Relaxed structures from a DFT study of these cases, among others:
- the reaction 2 N(surface) + 3 H2O(g) → 3 O(surface) + 2 NH3(g) on initially bare β-Si3N4(10-10), after replacing 2 N by 3 O at 0.8 places per nm²
- the reaction 2 N(surface) + 3/2 O2(g) → 3 O(surface) + N2(g) on initially bare β-Si3N4(10-10), after replacing 2 N by 3 O at 0.8 places per nm²
- the reaction 2 N(surface) + 3 H2O(g) → 3 O(surface) + 2 NH3(g) on initially bare β-Si3N4(10-10), after replacing 2 N by 3 O at 1.5 places per nm²
- the reaction 2 N(surface) + 3/2 O2(g) → 3 O(surface) + N2(g) on initially bare β-Si3N4(10-10), after replacing 2 N by 3 O at 1.5 places per nm²
- the reaction 2 N(surface) + 3 H2O(g) → 3 O(surface) + 2 NH3(g) on initially bare β-Si3N4(10-10), after replacing 2 N by 3 O at 2.3 places per nm²
- the reaction 2 N(surface) + 3/2 O2(g) → 3 O(surface) + N2(g) on initially bare β-Si3N4(10-10), after replacing 2 N by 3 O at 2.3 places per nm²
- the reaction 2 N(surface) + 3 H2O(g) → 3 O(surface) + 2 NH3(g) on initially bare β-Si3N4(10-10), after replacing 2 N by 3 O at 3.0 places per nm²
- the reaction 2 N(surface) + 3/2 O2(g) → 3 O(surface) + N2(g) on initially bare β-Si3N4(10-10), after replacing 2 N by 3 O at 3.0 places per nm²

They can include metastable forms and reference structures, such as a clean host or a free molecule. Learned potentials proposed many of the starting structures, and made any amorphous part.

The surface at one coverage (H12N46O3Si36), relaxed in r2SCAN+rVV10 with the first 48 atoms held:
97
Lattice="11.5584 0 0 -1.5723 11.451 0 0 0 26" pbc="T T F"
H 10.957 0.417 2
H 8.768 2.325 2
H 6.58 4.234 2
H 4.391 6.142 2
H 2.203 8.051 2
H 0.014 9.96 2
H 4.838 0.961 3.159
H 2.649 2.869 3.159
H 0.461 4.778 3.159
H 9.831 6.686 3.159
H 7.642 8.595 3.159
H 5.454 10.504 3.159
Si 10.872 0.317 3.477
Si 8.683 2.225 3.477
Si 6.495 4.134 3.477
Si 4.306 6.042 3.477
Si 2.118 7.951 3.477
Si -0.071 9.859 3.477
N 5.232 0.477 3.955
N 9.247 0.663 3.975
N 3.044 2.386 3.955
N 7.058 2.571 3.975
N 0.855 4.294 3.955
N 4.87 4.48 3.975
N 10.225 6.203 3.955
N 2.681 6.388 3.975
N 8.037 8.111 3.955
N 0.493 8.297 3.975
N 5.848 10.02 3.955
N 9.863 10.205 3.975
N 0.355 1.511 4.179
N 9.725 3.42 4.179
N 7.536 5.328 4.179
N 5.348 7.237 4.179
N 3.159 9.145 4.179
N 0.971 11.054 4.179
Si 1.998 1.187 4.629
Si -0.191 3.095 4.629
Si 9.18 5.003 4.629
Si 6.991 6.912 4.629
Si 4.803 8.82 4.629
Si 2.614 10.729 4.629
Si 6.138 1.516 4.997
Si 3.95 3.425 4.997
Si 1.761 5.333 4.997
Si -0.427 7.242 4.997
Si 8.943 9.15 4.997
Si 6.754 11.059 4.997
N 7.251 0.59 5.938
N 5.102 2.543 5.942
N 2.904 4.442 5.943
N 0.717 6.357 5.942
N 10.054 8.228 5.937
N 7.842 10.107 5.951
N 2.245 1.373 6.303
N -0.009 3.339 6.304
N 9.23 4.99 6.409
N 7.055 6.949 6.381
N 4.853 8.866 6.381
N 2.616 10.752 6.41
Si 1.111 2.35 7.142
Si 6.109 8.086 7.275
Si 3.27 0.495 7.394
Si 10.536 4.242 7.392
Si 8.343 6.181 7.359
Si 3.916 10.04 7.359
Si 7.322 0.594 7.717
Si 5.114 2.496 7.701
Si 2.929 4.461 7.661
Si 0.685 6.357 7.703
Si 10.06 8.287 7.717
Si 7.951 10.221 7.696
N 0.094 1.191 7.752
N 6.83 2.265 8.094
N 4.596 4.182 8.13
N 2.429 6.074 8.129
N 0.225 8.024 8.094
N 8.982 0.339 8.158
O 1.942 3.311 8.198
Si 7.974 3.437 8.203
Si 5.708 5.386 8.24
Si 3.481 7.329 8.241
O 6.945 9.053 8.237
Si 1.241 9.307 8.205
N 9.579 9.894 8.158
N 7.321 5 8.317
N 5.136 6.976 8.332
N 2.88 8.873 8.32
N 4.112 1.444 8.408
N 9.583 3.028 8.399
N -0.204 5.207 8.409
N 9.082 7.173 8.386
N 0.618 10.844 8.403
N 4.794 10.912 8.386
Si 10.219 1.398 8.672
Si -1.086 11.254 8.675
O 11.036 0.494 9.881

The surface at one coverage (H12N44O6Si36), relaxed in r2SCAN+rVV10 with the first 48 atoms held:
98
Lattice="11.5584 0 0 -1.5723 11.451 0 0 0 26" pbc="T T F"
H 10.957 0.417 2
H 8.768 2.325 2
H 6.58 4.234 2
H 4.391 6.142 2
H 2.203 8.051 2
H 0.014 9.96 2
H 4.838 0.961 3.159
H 2.649 2.869 3.159
H 0.461 4.778 3.159
H 9.831 6.686 3.159
H 7.642 8.595 3.159
H 5.454 10.504 3.159
Si 10.872 0.317 3.477
Si 8.683 2.225 3.477
Si 6.495 4.134 3.477
Si 4.306 6.042 3.477
Si 2.118 7.951 3.477
Si -0.071 9.859 3.477
N 5.232 0.477 3.955
N 9.247 0.663 3.975
N 3.044 2.386 3.955
N 7.058 2.571 3.975
N 0.855 4.294 3.955
N 4.87 4.48 3.975
N 10.225 6.203 3.955
N 2.681 6.388 3.975
N 8.037 8.111 3.955
N 0.493 8.297 3.975
N 5.848 10.02 3.955
N 9.863 10.205 3.975
N 0.355 1.511 4.179
N 9.725 3.42 4.179
N 7.536 5.328 4.179
N 5.348 7.237 4.179
N 3.159 9.145 4.179
N 0.971 11.054 4.179
Si 1.998 1.187 4.629
Si -0.191 3.095 4.629
Si 9.18 5.003 4.629
Si 6.991 6.912 4.629
Si 4.803 8.82 4.629
Si 2.614 10.729 4.629
Si 6.138 1.516 4.997
Si 3.95 3.425 4.997
Si 1.761 5.333 4.997
Si -0.427 7.242 4.997
Si 8.943 9.15 4.997
Si 6.754 11.059 4.997
N 5.074 2.524 5.949
N 2.885 4.416 5.948
N 10.067 8.249 5.949
N 7.878 10.142 5.948
N 7.251 0.586 5.958
N 0.686 6.311 5.958
N 0.033 3.24 6.316
N 9.313 5.217 6.317
N 5.026 8.966 6.316
N 2.748 10.943 6.317
N 1.985 1.153 6.431
N 6.978 6.879 6.431
Si 10.427 4.215 7.144
Si 3.862 9.94 7.144
Si 1.028 2.293 7.336
Si 6.021 8.018 7.336
Si 3.287 0.389 7.403
Si 8.281 6.114 7.403
Si 7.27 0.614 7.706
Si 5.079 2.486 7.727
N 9.408 3.026 7.72
Si 2.922 4.472 7.677
Si 0.705 6.339 7.706
Si 10.072 8.211 7.727
N 2.842 8.752 7.72
Si 7.915 10.198 7.677
N 4.578 4.167 8.148
N 9.571 9.893 8.148
N 8.915 0.271 8.214
N 6.731 2.179 8.201
O 1.911 3.321 8.233
O -0.273 5.126 8.201
N 2.349 5.996 8.214
N 0.165 7.905 8.201
O 6.904 9.047 8.233
O 4.72 10.851 8.201
Si 5.688 5.39 8.301
Si -0.877 11.115 8.301
N 0.02 1.248 8.424
N 4.05 1.415 8.397
N 7.31 4.899 8.402
N 5.013 6.973 8.424
N 9.043 7.141 8.397
N 0.745 10.624 8.402
Si 9.824 1.66 8.679
Si 7.972 3.259 8.661
Si 3.259 7.385 8.679
Si 1.406 8.984 8.661
O 8.827 2.369 9.873
O 2.261 8.095 9.873

The surface at one coverage (H12N42O9Si36), relaxed in r2SCAN+rVV10 with the first 48 atoms held:
99
Lattice="11.5584 0 0 -1.5723 11.451 0 0 0 26" pbc="T T F"
H 10.957 0.417 2
H 8.768 2.325 2
H 6.58 4.234 2
H 4.391 6.142 2
H 2.203 8.051 2
H 0.014 9.96 2
H 4.838 0.961 3.159
H 2.649 2.869 3.159
H 0.461 4.778 3.159
H 9.831 6.686 3.159
H 7.642 8.595 3.159
H 5.454 10.504 3.159
Si 10.872 0.317 3.477
Si 8.683 2.225 3.477
Si 6.495 4.134 3.477
Si 4.306 6.042 3.477
Si 2.118 7.951 3.477
Si -0.071 9.859 3.477
N 5.232 0.477 3.955
N 9.247 0.663 3.975
N 3.044 2.386 3.955
N 7.058 2.571 3.975
N 0.855 4.294 3.955
N 4.87 4.48 3.975
N 10.225 6.203 3.955
N 2.681 6.388 3.975
N 8.037 8.111 3.955
N 0.493 8.297 3.975
N 5.848 10.02 3.955
N 9.863 10.205 3.975
N 0.355 1.511 4.179
N 9.725 3.42 4.179
N 7.536 5.328 4.179
N 5.348 7.237 4.179
N 3.159 9.145 4.179
N 0.971 11.054 4.179
Si 1.998 1.187 4.629
Si -0.191 3.095 4.629
Si 9.18 5.003 4.629
Si 6.991 6.912 4.629
Si 4.803 8.82 4.629
Si 2.614 10.729 4.629
Si 6.138 1.516 4.997
Si 3.95 3.425 4.997
Si 1.761 5.333 4.997
Si -0.427 7.242 4.997
Si 8.943 9.15 4.997
Si 6.754 11.059 4.997
N 5.063 2.501 5.949
N 0.686 6.318 5.949
N 7.867 10.135 5.949
N 7.252 0.593 5.966
N 2.875 4.41 5.966
N 10.056 8.227 5.966
N 2.085 1.345 6.345
N -0.019 3.18 6.344
N 9.267 5.162 6.345
N 7.163 6.997 6.344
N 4.89 8.979 6.345
N 2.786 10.815 6.344
Si 3.227 0.362 7.178
Si 10.408 4.179 7.178
Si 6.031 7.996 7.178
Si 0.973 2.197 7.371
Si 8.155 6.014 7.371
Si 3.778 9.831 7.371
Si 7.256 0.586 7.712
Si 5.102 2.534 7.689
Si 2.879 4.403 7.712
Si 0.726 6.351 7.689
Si 10.06 8.22 7.712
Si 7.907 10.168 7.689
N 9.4 3.029 7.843
N 5.023 6.846 7.843
N 0.646 10.663 7.843
N 8.887 0.239 8.23
O 4.078 1.345 8.177
N 6.692 2.155 8.23
N 4.51 4.056 8.23
O -0.299 5.162 8.177
N 2.315 5.972 8.23
N 0.133 7.873 8.23
O 6.883 8.979 8.177
N 9.497 9.789 8.23
O 1.872 3.235 8.263
O 9.053 7.052 8.263
O 4.676 10.869 8.263
N 0.024 1.115 8.525
N 7.205 4.932 8.525
N 2.828 8.749 8.525
Si 9.816 1.606 8.751
Si 7.93 3.252 8.75
Si 5.439 5.423 8.751
Si 3.553 7.069 8.75
Si 1.062 9.24 8.751
Si -0.824 10.886 8.75
O 8.752 2.292 9.934
O 4.375 6.109 9.934
O -0.002 9.926 9.934

The surface at one coverage (H12N40O12Si36), relaxed in r2SCAN+rVV10 with the first 48 atoms held:
100
Lattice="11.5584 0 0 -1.5723 11.451 0 0 0 26" pbc="T T F"
H 10.957 0.417 2
H 8.768 2.325 2
H 6.58 4.234 2
H 4.391 6.142 2
H 2.203 8.051 2
H 0.014 9.96 2
H 4.838 0.961 3.159
H 2.649 2.869 3.159
H 0.461 4.778 3.159
H 9.831 6.686 3.159
H 7.642 8.595 3.159
H 5.454 10.504 3.159
Si 10.872 0.317 3.477
Si 8.683 2.225 3.477
Si 6.495 4.134 3.477
Si 4.306 6.042 3.477
Si 2.118 7.951 3.477
Si -0.071 9.859 3.477
N 5.232 0.477 3.955
N 9.247 0.663 3.975
N 3.044 2.386 3.955
N 7.058 2.571 3.975
N 0.855 4.294 3.955
N 4.87 4.48 3.975
N 10.225 6.203 3.955
N 2.681 6.388 3.975
N 8.037 8.111 3.955
N 0.493 8.297 3.975
N 5.848 10.02 3.955
N 9.863 10.205 3.975
N 0.355 1.511 4.179
N 9.725 3.42 4.179
N 7.536 5.328 4.179
N 5.348 7.237 4.179
N 3.159 9.145 4.179
N 0.971 11.054 4.179
Si 1.998 1.187 4.629
Si -0.191 3.095 4.629
Si 9.18 5.003 4.629
Si 6.991 6.912 4.629
Si 4.803 8.82 4.629
Si 2.614 10.729 4.629
Si 6.138 1.516 4.997
Si 3.95 3.425 4.997
Si 1.761 5.333 4.997
Si -0.427 7.242 4.997
Si 8.943 9.15 4.997
Si 6.754 11.059 4.997
N 5.067 2.509 5.947
N 2.872 4.418 5.944
N 7.24 0.593 5.959
N 0.682 6.326 5.963
N 10.054 8.239 5.952
N 7.864 10.145 5.973
N 2.28 1.317 6.308
N 0.045 3.262 6.291
N 2.71 10.876 6.345
N 9.303 4.998 6.378
N 7.031 6.904 6.408
N 4.975 8.873 6.351
Si 1.137 2.273 7.144
Si 3.842 9.884 7.179
Si 10.484 4.092 7.285
Si 8.204 5.967 7.324
Si 3.182 0.29 7.37
Si 5.967 7.886 7.395
Si 7.225 0.651 7.706
O 0.28 1.012 7.679
Si 5.035 2.529 7.678
Si 2.902 4.474 7.678
Si 0.689 6.357 7.709
Si 10.07 8.29 7.696
Si 7.839 10.192 7.724
N 2.818 8.763 7.861
N 6.617 2.17 8.25
O 9.983 2.881 8.236
O 1.898 3.259 8.196
N 4.499 4.113 8.154
O -0.306 5.175 8.23
N 2.31 5.989 8.235
O 9.073 7.085 8.174
N 0.109 7.918 8.23
O 6.866 8.974 8.242
O 4.666 10.879 8.184
N 8.82 0.301 8.264
O 4.043 1.355 8.259
N 7.329 4.921 8.347
N 9.474 9.843 8.254
N 0.621 10.688 8.535
N 4.993 6.861 8.597
Si -1.168 11.229 8.711
Si 3.231 7.353 8.783
Si 1.346 9.009 8.765
Si 5.67 5.17 8.879
Si 9.65 1.552 9.149
Si 7.321 3.365 9.305
O 10.922 0.661 9.811
O 8.498 2.439 10.038
O 2.156 8.042 9.953
O 6.108 4.126 10.178

The surface at one coverage (H12N36O18Si36), relaxed in r2SCAN+rVV10 with the first 48 atoms held:
102
Lattice="11.5584 0 0 -1.5723 11.451 0 0 0 26" pbc="T T F"
H 10.957 0.417 2
H 8.768 2.325 2
H 6.58 4.234 2
H 4.391 6.142 2
H 2.203 8.051 2
H 0.014 9.96 2
H 4.838 0.961 3.159
H 2.649 2.869 3.159
H 0.461 4.778 3.159
H 9.831 6.686 3.159
H 7.642 8.595 3.159
H 5.454 10.504 3.159
Si 10.872 0.317 3.477
Si 8.683 2.225 3.477
Si 6.495 4.134 3.477
Si 4.306 6.042 3.477
Si 2.118 7.951 3.477
Si -0.071 9.859 3.477
N 5.232 0.477 3.955
N 9.247 0.663 3.975
N 3.044 2.386 3.955
N 7.058 2.571 3.975
N 0.855 4.294 3.955
N 4.87 4.48 3.975
N 10.225 6.203 3.955
N 2.681 6.388 3.975
N 8.037 8.111 3.955
N 0.493 8.297 3.975
N 5.848 10.02 3.955
N 9.863 10.205 3.975
N 0.355 1.511 4.179
N 9.725 3.42 4.179
N 7.536 5.328 4.179
N 5.348 7.237 4.179
N 3.159 9.145 4.179
N 0.971 11.054 4.179
Si 1.998 1.187 4.629
Si -0.191 3.095 4.629
Si 9.18 5.003 4.629
Si 6.991 6.912 4.629
Si 4.803 8.82 4.629
Si 2.614 10.729 4.629
Si 6.138 1.516 4.997
Si 3.95 3.425 4.997
Si 1.761 5.333 4.997
Si -0.427 7.242 4.997
Si 8.943 9.15 4.997
Si 6.754 11.059 4.997
N 7.249 0.592 5.953
N 5.06 2.5 5.953
N 2.872 4.409 5.953
N 0.683 6.317 5.953
N 10.053 8.226 5.953
N 7.865 10.134 5.953
O 2.132 1.291 6.239
O -0.056 3.2 6.239
O 9.314 5.108 6.239
O 7.126 7.017 6.239
O 4.937 8.925 6.239
O 2.749 10.834 6.239
Si 7.189 0.511 7.681
Si 5 2.419 7.681
Si 2.812 4.328 7.681
Si 0.623 6.236 7.681
Si 9.993 8.145 7.681
Si 7.805 10.053 7.681
Si 2.225 1.429 7.846
Si 0.036 3.338 7.846
Si 9.406 5.246 7.846
Si 7.218 7.155 7.846
Si 5.029 9.063 7.846
Si 2.841 10.972 7.846
N 5.537 0.825 8.139
N 3.349 2.733 8.139
N 1.16 4.642 8.139
N 10.53 6.55 8.139
N 8.342 8.459 8.139
N 6.153 10.367 8.139
O 8.18 1.633 8.298
O 5.992 3.542 8.298
O 3.803 5.45 8.298
O 1.615 7.359 8.298
O -0.574 9.267 8.298
O 8.796 11.176 8.298
N 0.655 1.837 8.461
N 10.025 3.745 8.461
N 7.836 5.654 8.461
N 5.648 7.562 8.461
N 3.459 9.471 8.461
N 1.271 11.379 8.461
Si 11.215 0.693 9.286
Si 9.026 2.602 9.286
Si 6.838 4.51 9.286
Si 4.649 6.419 9.286
Si 2.461 8.327 9.286
Si 0.272 10.236 9.286
O 10.08 1.601 10.076
O 7.892 3.509 10.076
O 5.703 5.418 10.076
O 3.515 7.327 10.076
O 1.326 9.235 10.076
O -0.862 11.143 10.076

The surface at one coverage (H12N32O24Si36), relaxed in r2SCAN+rVV10 with the first 48 atoms held:
104
Lattice="11.5584 0 0 -1.5723 11.451 0 0 0 26" pbc="T T F"
H 10.957 0.417 2
H 8.768 2.325 2
H 6.58 4.234 2
H 4.391 6.142 2
H 2.203 8.051 2
H 0.014 9.96 2
H 4.838 0.961 3.159
H 2.649 2.869 3.159
H 0.461 4.778 3.159
H 9.831 6.686 3.159
H 7.642 8.595 3.159
H 5.454 10.504 3.159
Si 10.872 0.317 3.477
Si 8.683 2.225 3.477
Si 6.495 4.134 3.477
Si 4.306 6.042 3.477
Si 2.118 7.951 3.477
Si -0.071 9.859 3.477
N 5.232 0.477 3.955
N 9.247 0.663 3.975
N 3.044 2.386 3.955
N 7.058 2.571 3.975
N 0.855 4.294 3.955
N 4.87 4.48 3.975
N 10.225 6.203 3.955
N 2.681 6.388 3.975
N 8.037 8.111 3.955
N 0.493 8.297 3.975
N 5.848 10.02 3.955
N 9.863 10.205 3.975
N 0.355 1.511 4.179
N 9.725 3.42 4.179
N 7.536 5.328 4.179
N 5.348 7.237 4.179
N 3.159 9.145 4.179
N 0.971 11.054 4.179
Si 1.998 1.187 4.629
Si -0.191 3.095 4.629
Si 9.18 5.003 4.629
Si 6.991 6.912 4.629
Si 4.803 8.82 4.629
Si 2.614 10.729 4.629
Si 6.138 1.516 4.997
Si 3.95 3.425 4.997
Si 1.761 5.333 4.997
Si -0.427 7.242 4.997
Si 8.943 9.15 4.997
Si 6.754 11.059 4.997
N 7.225 0.568 5.952
N 5.077 2.502 5.953
N 2.852 4.378 5.963
N 0.686 6.316 5.954
N 10.061 8.243 5.956
N 7.863 10.153 5.981
O 2.345 1.237 6.232
O -0.128 3.385 6.246
O 7.095 7.029 6.237
O 4.954 8.952 6.221
O 2.8 10.811 6.243
O 9.26 5.122 6.265
O 9.105 2.275 6.68
O -0.014 1.047 7.025
Si 10.618 2.355 7.204
Si 7.936 1.305 7.306
Si 1.499 1.417 7.593
Si 5.177 2.458 7.675
Si 2.811 4.232 7.691
Si 0.639 6.296 7.679
Si 10.044 8.251 7.699
Si 7.828 10.15 7.736
Si 7.238 7.232 7.839
Si 5.043 9.016 7.822
Si 2.96 10.968 7.834
Si 9.422 5.405 7.857
N 6.839 2.326 8.147
O 1.9 2.917 8.12
O 4.41 1.097 8.221
O -0.552 5.301 8.201
N 8.908 7.014 8.202
N 0.107 7.872 8.206
N 6.719 8.848 8.226
N 8.874 0.248 8.331
N 4.438 3.92 8.272
N 2.17 5.75 8.296
N 9.449 9.773 8.293
O 4.436 10.446 8.298
O 4.082 7.832 8.364
O 6.303 6.088 8.512
O 1.889 10.01 8.557
O 1.512 0.369 8.82
O 10.573 2.445 8.826
O 8.599 4.353 8.758
Si 3.131 6.851 9.24
Si 5.343 5.015 9.275
Si 0.996 8.872 9.285
Si 7.606 3.243 9.397
Si -1.179 10.755 9.389
Si 9.707 1.222 9.524
O 2.064 7.84 10.017
O 6.389 4.064 10.133
O 4.199 5.904 10.062
O -0.164 9.684 10.142
O 10.808 0.204 10.21
O 8.522 2.139 10.244
